DFT results

The complex formed by Sr at the Hf position and an O vacancy (Sr(Hf)–V(O)) in orthorhombic hafnium oxide HfO2 (Pca21, orthorhombic) (charge +1, spin 1/2, on the O site with 3 Hf at a mean 2.10 Å, about C1 symmetry, nucleus: Hf with 7 O at 2.09 to 2.24 Å, 3.79 Å from the atom with the most spin) was studied in r2SCAN on HSE06 geometries (remark: this charge is never the stable one; the electron may be partly the host's own; the isotropic part lacks core polarization), where its isotropic component of the ¹⁷⁷Hf hyperfine tensor equals -12.0 MHz and its ¹⁷⁷Hf anisotropic hyperfine parameter b (A∥ = a + 2b) equals 1.09 MHz. Within PBEsol on HSE06 geometries, the complex formed by La at the Zr position and W at the Hf position (La(Zr)–W(Hf)) in ordered Hf0.5Zr0.5O2 (Pc, monoclinic) (polar orthorhombic phase, Hf and Zr in alternate (001) planes, charge 0, spin 1/2, about C1 symmetry, nucleus: Hf with 7 O at 2.04 to 2.25 Å, 3.84 Å from the atom with the most spin) (remark: hardly checked against measurements for such a metal; the isotropic part lacks core polarization) is found to have an isotropic component of the ¹⁷⁷Hf hyperfine tensor of 4.83 MHz and a ¹⁷⁷Hf anisotropic hyperfine parameter b (A∥ = a + 2b) of 0.53 MHz. The complex formed by Ga at the Al position and Hf at the Al position (Ga(Al)–Hf(Al)) in aluminum nitride AlN (charge 0, spin 1/2, about C1 symmetry, nucleus: Hf with 5 N at 2.02 to 2.94 Å, part of the defect and with the most spin) was studied in PBEsol on HSE06 geometries (remark: hardly checked against measurements for such a metal; the orbital term is left out, and may be large; the isotropic part lacks core polarization), where its isotropic component of the ¹⁷⁷Hf hyperfine tensor equals 124 MHz and its ¹⁷⁷Hf anisotropic hyperfine parameter b (A∥ = a + 2b) equals 20.9 MHz. Hf on Zr's site next to La on Zr's site in monoclinic ZrO2 (P21/c) (charge 0, spin 1/2, about C1 symmetry, nucleus: Hf with 7 O at 2.02 to 2.50 Å, part of the defect, 2.04 Å from the atom with the most spin) was studied in r2SCAN on HSE06 geometries (remark: a lower, rearranged state exists; the isotropic part lacks core polarization), where its isotropic component of the ¹⁷⁷Hf hyperfine tensor equals -18.4 MHz and its ¹⁷⁷Hf anisotropic hyperfine parameter b (A∥ = a + 2b) equals -0.75 MHz. The complex formed by Cl at the O position and Hf at the Al position (Cl(O)–Hf(Al)) in sapphire (Al2O3) (charge +1, spin 1/2, about C1 symmetry, nucleus: Hf with 5 O at 2.00 to 2.22 Å and 1 Cl at 2.37 Å, part of the defect and with the most spin) was studied in PBEsol on HSE06 geometries (remark: hardly checked against measurements for such a metal; the orbital term is left out, and may be large; the isotropic part lacks core polarization), where its isotropic component of the ¹⁷⁷Hf hyperfine tensor equals -19.2 MHz and its ¹⁷⁷Hf anisotropic hyperfine parameter b (A∥ = a + 2b) equals -18.3 MHz. Within DD-PBE0 on HSE06 geometries, the complex formed by La at the Hf position and La at the Hf position (La(Hf)–La(Hf)) in zircon-type HfSiO4 (charge -1, spin 1/2, about C2h symmetry, nucleus: Hf with 8 O at 2.07 to 2.33 Å, 4.51 Å from the atom with the most spin, mean of 2 alike) (remark: the isotropic part lacks core polarization) is found to have an isotropic component of the ¹⁷⁷Hf hyperfine tensor of -0.45 MHz and a ¹⁷⁷Hf anisotropic hyperfine parameter b (A∥ = a + 2b) of 1.57 MHz. Within HSE06, Ge on Si's site next to Hf on Si's site in β-Si3N4 (P63/m) (charge -1, spin 1/2, about C1 symmetry, nucleus: Hf with 5 N at 2.00 to 2.66 Å, part of the defect and with the most spin) (remark: hardly checked against measurements for such a metal; this charge is never the stable one; the orbital term is left out, and may be large; the isotropic part lacks core polarization) is found to have an isotropic component of the ¹⁷⁷Hf hyperfine tensor of 36.1 MHz and a ¹⁷⁷Hf anisotropic hyperfine parameter b (A∥ = a + 2b) of 16.0 MHz. The complex formed by Ca at the Ga position and Hf at the Ga position (Ca(Ga)–Hf(Ga)) in beta-Ga2O3 (charge +1, spin 1/2, on the Ga site with 6 O at a mean 2.00 Å and the Ga site with 6 O at a mean 2.00 Å, about C1 symmetry, nucleus: Hf with 6 O at 1.96 to 2.16 Å, part of the defect, 5.16 Å from the atom with the most spin) was studied in HSE06 (remark: the isotropic part lacks core polarization), where its isotropic component of the ¹⁷⁷Hf hyperfine tensor equals -0.05 MHz and its ¹⁷⁷Hf anisotropic hyperfine parameter b (A∥ = a + 2b) equals 0.02 MHz. The complex formed by F at the O position and Hf at the Y position (F(O)–Hf(Y)) in cubic Y2O3 (charge -1, spin 1/2, on the Y site with 6 O at a mean 2.28 Å, about C1 symmetry, nucleus: Hf with 5 O at 2.05 to 2.43 Å, part of the defect, 3.96 Å from the atom with the most spin) was studied in DD-PBE0 on HSE06 geometries (remark: hardly checked against measurements for such a metal; the isotropic part lacks core polarization), where its isotropic component of the ¹⁷⁷Hf hyperfine tensor equals 0.60 MHz and its ¹⁷⁷Hf anisotropic hyperfine parameter b (A∥ = a + 2b) equals 0.18 MHz.